First-principles data

HSE06 gives a neutral Mo-on-Sn antisite (3-fold site) in MoSn3S4Te4 (Cm) (24-atom cell) a density of states within about 0.4 eV of the Fermi level of 0.377 states/eV per atom. BEEF-vdW gives neutral antisite Mn on the Ti sublattice in TiMnO₄ (P2/c) (24-atom cell, from the pure elements) (remark: not the ground state; doubtful: it includes the strain energy of another functional's geometry) a defect formation energy of 4.0 eV. PBEsol gives LaAg₂Sn₂ (1 0 0) (I4/mmm) (9.0 Å film) a work function of 3.9 eV. HISS gives a Pt substitutional on Cu (site 1 of 3) in PdCu₅ (Cmmm) (1 in 30) a density of states within about 0.4 eV of the Fermi level of 0.210 states/eV per atom. rev-vdW-DF2 gives NaH₂I (P2₁/m) an energy of formation of -0.7 eV/atom. AM05 predicts that a Sb substitutional on S in ordered Cd₀.₂₅Hg₀.₅Zn₀.₂₅S (I4̄2m) (1 in 16) (remark: doubtful) has a net spin moment of the cell of 0.120 μB and a largest spin moment on one atom of 0.026 μB. DD-r²SCANH predicts that a Cu substitutional on Ni in ilmenite NiTiO₃ (25% Cu) (remark: not the ground state; doubtful: the run may have ended in a false, metastable or unconverged electronic or spin state) has a calculated widest gap near the Fermi level of 2.011 eV and a calculated gap between filled and empty levels of 0.000 eV. r2SCAN predicts that an In substitutional on Si (next to 4 Hf and 5 Pd) in HfPdSi (P2₁/m) (1 in 12) has a density of states within about 0.4 eV of the Fermi level of 0.288 states/eV per atom. PBEsol predicts that CrMo₅Ge₂ (P4̄m2) has an energy of formation of -0.2 eV/atom. HISS gives chalcopyrite ZnGeSb₂ (I4̄2d) a calculated widest gap near the Fermi level of 0.923 eV and a calculated gap between filled and empty levels of 0.923 eV. WC predicts that the (11-20) surface of InAl2 (P-3m1) (7.5 Å film) (remark: doubtful: it includes the strain energy of another functional's geometry) has a surface energy of 0.6 J/m2. PBEsol predicts that Sc2HfSiO7 (Cm) has a calculated widest gap near the Fermi level of 4.576 eV and a calculated gap between filled and empty levels of 4.576 eV.